Computed values

When Zn5Sn (R32) (at 15 GPa) is calculated with PET-OMAD-S (machine-learned potential), the volume is 14.4 Å^3/atom.
When CdZnS2 (R3m, no. 160) (biaxially strained by -1.5% in the (10-10) plane, cell otherwise fixed) is calculated with HSE06@PBE, the calculated electronic band gap is 2.45 eV.